Within TASK, orthorhombic AgSCN (space group Pnnm) is found to have a calculated excess of the least direct gap over the band gap in TASK of 0.03 eV.